## low-density amorphous structure of InGaZnO4 at 5.53 grams per cubic centimetre, O atom (bonded to 2 In and 2 Zn; 2.90 Å from the defect) at interstitial H (charge +1; as a hydroxyl; nearest metals Ga at 2.4 Å, In at 2.7 Å, Ga at 2.8 Å, Zn at 2.9 Å and Ga at 2.9 Å)
HSE06 on r2SCAN geometries results
remark: such values missed their lab check; a learned potential made the glass
¹⁷O quadrupolar coupling constant C_Q: -4.40 MHz